Simulation summary

When Na2Au2UTe4 (C2/m) is calculated with r2SCAN+rVV10, the electric field gradient (EFG) V_zz at gold nuclei is 7.13 ×10²¹ V/m² and the electric field gradient asymmetry η at the gold nucleus is 0.31.

We ran r²SCAN on monoclinic La6Pt2C (P21/c) and found that its electric field gradient (EFG) V_zz at platinum nuclei is 24.6 ×10²¹ V/m², its electric field gradient asymmetry η at the platinum nucleus is 0.29, its electric field gradient (EFG) V_zz at carbon nuclei is -0.32 ×10²¹ V/m² and its electric field gradient asymmetry η at the carbon nucleus is 0.97.